Computed values

DFT-LDA run on NbW4CN4 (P3m1) finished: density of states within about 0.4 eV of the Fermi level = 0.387 states/eV per atom
r2SCAN meta-GGA run on trigonal Ta4Sr3Ba2O15 (P3m1) finished: hole mass (harmonic mean over directions) = 1.553 m_e
HISS run on CrCu2Se4, Al replacing Cu in a sheet, sublattice concentration 1/8 (remark: doubtful) finished: ionization energy = 6.06 eV
HSE06 hybrid DFT run on Sr2AgAl (P21/m), (010) surface, 7.0 Å film finished: density of states within about 0.2 eV of the Fermi level = 0.516 states/eV per atom
r2SCAN meta-GGA run on Ge13C (I-4m2) finished: lattice constant a = 3.904 Å, lattice constant c = 38.78 Å
DFT (PBEsol) run on rhombohedral Al2In2Sc3N7 (R-3m), Zn replacing In, dopant: Zn, 16.7% finished: calculated widest gap near the Fermi level = 0.523 eV, calculated gap between filled and empty levels = 0.000 eV
HSE06 hybrid DFT run on YHSe2, 2D slab finished: electron affinity = 3.87 eV
GAM run on monoclinic PtSn2S6 (C2/m), 2D slab, 1-layer finished: mean electron effective mass = 0.79 m_e
DFT-LDA run on monoclinic GaY6Te5 (C2/m), neutral Y vacancy (site 1 of 2), 36-atom host supercell, chemical potentials taken from the elemental phases (remark: doubtful: it includes the strain energy of another functional's geometry) finished: formation energy = 1.93 eV
r2SCAN+rVV10 run on orthorhombic MoW2Nb2 (010) (Fmm2), 6.8 Å thick finished: surface energy = 3.33 J/m2
r2SCAN meta-GGA run on rhombohedral Ni2Pt3Co2 (R3m), Au replacing Pt (next to 3 Ni and 9 Pt), dopant: Au, 16.7% finished: density of states within about 0.4 eV of the Fermi level = 0.938 states/eV per atom, spin polarisation near the Fermi level = -65.81 %, net spin moment of the cell = 12.47 μB, largest spin moment on one atom = 2.048 μB
HSE12s run on hexagonal Na3Ca3Sb2Bi (P-62m) finished: calculated band gap = 1.11 eV